DFT results

Calculations on Ca2PtGe3 (P6/mmm) with PBEsol with spin–orbit coupling yield a λ_ep of 0.30, a partial λ of the lowest three phonon branches relative to λ_tot of 19 %, a SC transition temperature (Tc) of 0.00 K, an anisotropic T_c of 0.00 K, an electronic heat capacity coefficient renormalised by electron-phonon coupling of 4.3 mJ/(K² mol of formula units) and an electronic density of states N(E_F) for both spin directions of 0.23 per eV per atom.